Simulation summary

Task: estimate the TASK on r2SCAN geometries result for GaN (P63mc) with O on 2.78% of the N sites (1.2×10²¹ cm⁻³) (periodic array of neutral dopants, at the undoped r2SCAN lattice, no spin-orbit coupling) (remark: not checked against measurements).
Answer: Fermi energy above the conduction band edge for jellium doping of the pure host to the same electron density 1.334 eV

Task: estimate the DFT-r2SCAN result for the F-43m SiGe host with antimony incorporated at 3.7% of the silicon lattice positions (8.7×10²⁰ cm⁻³) (ordered alloy, neutral dopants in a periodic supercell, undoped r2SCAN lattice parameters, without SOC) (remark: not checked against measurements).
Answer: EF relative to the CB edge (undoped host, rigid bands, equal number of added electrons) 0.260 eV and DOS(EF) of the pristine host under equivalent rigid-band electron doping 5.3e+21 per eV per cm³

Task: estimate the DFT-r2SCAN result for the P63mc phase of ZnO incorporating 1.2×10²¹ Si atoms per cm³ in place of 2.78% of its Zn atoms (neutral dopants in a periodic supercell, undoped r2SCAN lattice parameters, without SOC) (remark: not checked against measurements).
Answer: Fermi energy above the conduction band edge for jellium doping of the pure host to the same electron density 1.691 eV

Task: estimate the LAK on r2SCAN geometries result for InGaZnO4:Zr (R3m) at a doping concentration of 7.7×10²⁰ cm⁻³ (6.25% of Zn replaced) (crystalline, separate Ga and Zn layers, periodic dopants (q = 0), undoped r2SCAN cell, w/o SOC) (remark: not checked against measurements).
Answer: Fermi energy above the conduction band edge for jellium doping of the pure host to the same electron density 1.390 eV

Q: What does HSE06 on r2SCAN geometries give for InGaZnO4 (R3m) with W on 25% of the Zn sites (3.1×10²¹ cm⁻³) (crystal with Ga and Zn in separate layers, periodic array of neutral dopants, at the undoped r2SCAN lattice, site symmetry m, no spin-orbit coupling) (remark: not checked against measurements; another form is close in energy, and other methods may prefer it; the Fermi level is uncertain)?
A: The εF − εc is 2.304 eV.

Q: What does TASK on r2SCAN geometries give for rhombohedral InGaZnO4 (R3m) with H substituting for 6.25% of the O (3.1×10²¹ dopants per cm³) (crystal with Ga and Zn in separate layers, periodic array of neutral dopants, site beside 1 Ga and 3 Zn, at the undoped r2SCAN lattice, no spin-orbit coupling) (remark: not checked against measurements)?
A: The EF relative to the CB edge (undoped host, rigid bands, equal number of added electrons) is 1.899 eV and the DOS(EF) of the pristine host under equivalent rigid-band electron doping is 3.3e+21 per eV per cm³.

Q: What does TASK on r2SCAN geometries give for As-doped 3C-SiC (F-43m, 4.5×10²⁰ cm⁻³, 0.926% of C sites substituted) (neutral dopants in a periodic supercell, undoped r2SCAN lattice parameters, without SOC) (remark: not checked against measurements)?
A: The εF − εc is 0.297 eV.

Task: estimate the TASK on r2SCAN geometries result for hexagonal GaN (P63mc) in which Se substitutes for 1.39% of the N (dopant concentration 6.1×10²⁰ cm⁻³) (neutral dopants in a periodic supercell, undoped r2SCAN lattice parameters, without SOC) (remark: not checked against measurements).
Answer: Fermi energy above the conduction band edge for jellium doping of the pure host to the same electron density 0.947 eV

Task: estimate the LAK on r2SCAN geometries result for rhombohedral InGaZnO4 (R3m) with Zr substituting for 25% of the Ga (3.1×10²¹ dopants per cm³) (crystalline, separate Ga and Zn layers, periodic dopants (q = 0), undoped r2SCAN cell, w/o SOC) (remark: not checked against measurements; the Fermi level is uncertain).
Answer: εF − εc 1.860 eV

Q: What does TASK on r2SCAN geometries give for c-Ge (Fd-3m) at a substitutional P doping level of 2.0×10²⁰ cm⁻³ (atomic fraction 0.463%) (periodically repeated neutral dopants, lattice constants fixed at the undoped r2SCAN values, no SOC, L-point conduction band edge) (remark: not checked against measurements; the sampled k-points may miss some valleys)?
A: The εF − εc is 0.190 eV.

Task: estimate the HSE06 on r2SCAN geometries result for c-Ge (Fd-3m) at a substitutional Sb doping level of 6.8×10²⁰ cm⁻³ (atomic fraction 1.56%) (periodically repeated neutral dopants, lattice constants fixed at the undoped r2SCAN values, no SOC, L-point conduction band edge) (remark: not checked against measurements; the sampled k-points may miss some valleys).
Answer: εF − εc 0.404 eV

Q: What does DFT-r2SCAN give for β-Ga2O3 (space group C2/m) doped with 9.5×10²⁰ cm⁻³ Sn substituting for 2.5% of the Ga (ordered neutral dopants, site CN = 6 (O neighbors), undoped-host lattice (r2SCAN), w/o SOC) (remark: not checked against measurements)?
A: The Fermi energy above the conduction band edge for jellium doping of the pure host to the same electron density is 1.046 eV.

Q: What does DFT-r2SCAN give for InAs (F-43m) with S on 6.25% of the As sites (1.1×10²¹ cm⁻³) (periodic array of neutral dopants, at the undoped r2SCAN+rVV10 lattice, no spin-orbit coupling) (remark: not checked against measurements)?
A: The EF relative to the CB edge (undoped host, rigid bands, equal number of added electrons) is 1.450 eV and the DOS(EF) of the pristine host under equivalent rigid-band electron doping is 5.3e+21 per eV per cm³.

Q: What does DFT-r2SCAN give for the F-43m GaAs host with tin incorporated at 3.12% of the gallium lattice positions (6.9×10²⁰ cm⁻³) (neutral dopants in a periodic supercell, undoped r2SCAN lattice parameters, without SOC) (remark: not checked against measurements; the sampled k-points may miss some valleys)?
A: The εF − εc is 0.713 eV.

Q: What does LAK on r2SCAN geometries give for the P63mc phase of ZnO incorporating 1.2×10²¹ H atoms per cm³ in place of 2.78% of its O atoms (regular array of uncharged dopant atoms, r2SCAN-optimized cell of the undoped host, site point group 3m, spin-orbit effects omitted) (remark: not checked against measurements; another form is close in energy, and other methods may prefer it)?
A: The εF − εc is 0.957 eV.

Task: estimate the DFT-r2SCAN result for Sb-substituted 3C-SiC (F-43m) at a doping level of 3.0×10²¹ atoms/cm³ (6.25% of Si lattice positions) (neutral dopants in a periodic supercell, undoped r2SCAN lattice parameters, without SOC) (remark: not checked against measurements).
Answer: εF − εc 0.935 eV

Q: What does LAK on r2SCAN geometries give for β-Ga2O3 (space group C2/m) doped with 6.3×10²⁰ cm⁻³ W substituting for 1.67% of the Ga (neutral dopant in a periodic supercell, site coordinated by 6 O, undoped r2SCAN lattice parameters, Cs site symmetry, without SOC) (remark: not checked against measurements; dopant states pin the Fermi level, so the carrier count is an estimate)?
A: The EF relative to the CB edge (undoped host, rigid bands, equal number of added electrons) is 0.231 eV and the DOS(EF) of the pristine host under equivalent rigid-band electron doping is 5.2e+20 per eV per cm³.

Q: What does HSE06 on r2SCAN geometries give for rhombohedral InGaZnO4 (R3m) with Ta substituting for 11.1% of the Ga (1.4×10²¹ dopants per cm³) (crystalline, separate Ga and Zn layers, periodic dopants (q = 0), undoped r2SCAN cell, w/o SOC) (remark: not checked against measurements)?
A: The Fermi energy above the conduction band edge for jellium doping of the pure host to the same electron density is 2.001 eV.

Task: estimate the LAK on r2SCAN geometries result for SnO2 (P42/mnm) doped on the Sn site at an atomic ratio W/(W+Sn) of 4.17% (1.1×10²¹ cm⁻³) (neutral dopants in a periodic supercell, undoped r2SCAN lattice parameters, without SOC) (remark: not checked against measurements; dopant states pin the Fermi level, so the carrier count is an estimate).
Answer: EF relative to the CB edge (undoped host, rigid bands, equal number of added electrons) 0.908 eV and DOS(EF) of the pristine host under equivalent rigid-band electron doping 1.3e+21 per eV per cm³

Q: What does DFT-r2SCAN give for the F-43m InAs host with sulfur incorporated at 3.7% of the arsenic lattice positions (6.6×10²⁰ cm⁻³) (periodic doping, neutral charge state, lattice vectors held at pristine r2SCAN+rVV10 values, SOC off) (remark: not checked against measurements; the Fermi level is uncertain; the sampled k-points may miss some valleys)?
A: The εF − εc is 1.370 eV.

Q: What does LAK on r2SCAN geometries give for InGaZnO4 (R3m) with Ta on 6.25% of the In sites (7.7×10²⁰ cm⁻³) (crystal with Ga and Zn in separate layers, periodic array of neutral dopants, at the undoped r2SCAN lattice, no spin-orbit coupling) (remark: not checked against measurements)?
A: The EF relative to the CB edge (undoped host, rigid bands, equal number of added electrons) is 1.387 eV and the DOS(EF) of the pristine host under equivalent rigid-band electron doping is 2.2e+21 per eV per cm³.

Task: estimate the LAK on r2SCAN geometries result for the Ia-3 phase of In2O3 in which tungsten substitutes for 6.25% of the indium atoms (1.9×10²¹ dopants per cm³) (dopants: neutral and periodic, site neighbors: 6 O, lattice: undoped r2SCAN, site symmetry: 2, SOC: off) (remark: not checked against measurements; another form is close in energy, and other methods may prefer it).
Answer: EF relative to the CB edge (undoped host, rigid bands, equal number of added electrons) 1.654 eV and DOS(EF) of the pristine host under equivalent rigid-band electron doping 2.4e+21 per eV per cm³

Task: estimate the LAK on r2SCAN geometries result for InGaZnO4 (R3m) with Si on 25% of the Zn sites (3.1×10²¹ cm⁻³) (crystal with Ga and Zn in separate layers, periodic array of neutral dopants, at the undoped r2SCAN lattice, no spin-orbit coupling) (remark: not checked against measurements).
Answer: EF relative to the CB edge (undoped host, rigid bands, equal number of added electrons) 2.663 eV and DOS(EF) of the pristine host under equivalent rigid-band electron doping 5.5e+21 per eV per cm³

Q: What does HSE06 on r2SCAN geometries give for SnO2 (P42/mnm) with H on 3.12% of the O sites (1.7×10²¹ cm⁻³) (periodic array of neutral dopants, at the undoped r2SCAN lattice, no spin-orbit coupling) (remark: not checked against measurements; the Fermi level is uncertain)?
A: The εF − εc is 1.136 eV.

Task: estimate the DFT-r2SCAN result for Bi-doped Si3Ge (P-4m2, 2.08% of Ge sites substituted, 2.5×10²⁰ cm⁻³) (ordered alloy, neutral dopants in a periodic supercell, undoped r2SCAN lattice parameters, without SOC) (remark: not checked against measurements; the sampled k-points may miss some valleys).
Answer: εF − εc 0.262 eV

Q: What does LAK on r2SCAN geometries give for C2/m β-Ga2O3 with 8.33% Ta-for-Ga substitution (3.2×10²¹ dopants per cm³) (ordered neutral dopants, site CN = 6 (O neighbors), undoped-host lattice (r2SCAN), w/o SOC) (remark: not checked against measurements; dopant states pin the Fermi level, so the carrier count is an estimate)?
A: The EF relative to the CB edge (undoped host, rigid bands, equal number of added electrons) is 1.491 eV and the DOS(EF) of the pristine host under equivalent rigid-band electron doping is 2.7e+21 per eV per cm³.

Task: estimate the TASK on r2SCAN geometries result for As-substituted 3C-SiC (F-43m) at a doping level of 3.0×10²¹ atoms/cm³ (6.25% of C lattice positions) (neutral dopants in a periodic supercell, undoped r2SCAN lattice parameters, without SOC) (remark: not checked against measurements).
Answer: EF relative to the CB edge (undoped host, rigid bands, equal number of added electrons) 1.031 eV and DOS(EF) of the pristine host under equivalent rigid-band electron doping 5.2e+21 per eV per cm³

Task: estimate the HSE06 on r2SCAN geometries result for SiGe (F-43m) with P on 3.12% of the Si sites (7.3×10²⁰ cm⁻³) (ordered alloy, periodic array of neutral dopants, at the undoped r2SCAN lattice, no spin-orbit coupling) (remark: not checked against measurements).
Answer: Fermi energy above the conduction band edge for jellium doping of the pure host to the same electron density 0.244 eV

Task: estimate the TASK on r2SCAN geometries result for In2O3:Sn (Ia-3, [Sn] = 4.8×10²⁰ cm⁻³, 1.56% of In sites) (dopants: neutral and periodic, site neighbors: 6 O, lattice: undoped r2SCAN, site symmetry: -3, SOC: off) (remark: not checked against measurements; another form is close in energy, and other methods may prefer it).
Answer: εF − εc 0.757 eV

Task: estimate the DFT-r2SCAN result for rhombohedral InGaZnO4 (R3m) with Zr substituting for 25% of the Zn (3.1×10²¹ dopants per cm³) (crystalline, separate Ga and Zn layers, periodic dopants (q = 0), undoped r2SCAN cell, w/o SOC) (remark: not checked against measurements).
Answer: EF relative to the CB edge (undoped host, rigid bands, equal number of added electrons) 2.683 eV and DOS(EF) of the pristine host under equivalent rigid-band electron doping 5.6e+21 per eV per cm³

Q: What does TASK on r2SCAN geometries give for 3C-SiC (F-43m) with Bi on 6.25% of the C sites (3.0×10²¹ cm⁻³) (periodic array of neutral dopants, at the undoped r2SCAN lattice, no spin-orbit coupling) (remark: not checked against measurements)?
A: The EF relative to the CB edge (undoped host, rigid bands, equal number of added electrons) is 1.031 eV and the DOS(EF) of the pristine host under equivalent rigid-band electron doping is 5.2e+21 per eV per cm³.

Q: What does TASK on r2SCAN geometries give for P-substituted 3C-SiC (F-43m) at a doping level of 3.0×10²¹ atoms/cm³ (6.25% of C lattice positions) (neutral dopants in a periodic supercell, undoped r2SCAN lattice parameters, without SOC) (remark: not checked against measurements)?
A: The EF relative to the CB edge (undoped host, rigid bands, equal number of added electrons) is 1.031 eV and the DOS(EF) of the pristine host under equivalent rigid-band electron doping is 5.2e+21 per eV per cm³.